First-principles data

We ran r²SCAN+rVV10 on XeF2 bound to hydroxylated bixbyite-phase In2O3(111), areal density of bridging OH 3.4/nm² (coverage 0.56 per nm², intact) (remark: at best metastable, as a reacted form is lower in r2SCAN+rVV10) and found that its shortest adsorbate–surface F–In distance is 2.42 Å and its largest change in Xe–F bond distance upon adsorption is 0.049 Å.